DFT results

Crystal; Symmetry; System; Theory; Remark; M_tot per cell [Bohr magnetons]; Largest on-site spin moment [Bohr magnetons]
thallium copper manganese selenide TlCuMnSe2; I-4m2; neutral Cu vacancy defect (v_{Cu}), 25-atom cell; DFT (PBEsol); not the ground state; 24; 4.027
Al4P3As; I-42m; Ti substituting for Al, 1 in 16; DFT (r2SCAN); -; 0.998; 0.808
potassium copper antimonide K5CuSb2; R-3m; Ni substituting for Cu (Ni_{Cu}), 1 in 4; DFT (r2SCAN); -; 1; 0.749
Cd5Zn5S8Se2; Cm; neutral Zn vacancy (site 5 of 5), 40-atom cell; DFT (r2SCAN); doubtful: the moment doesn't fit the electron count, so bands are partly filled on this k-mesh; 1.182; 0.236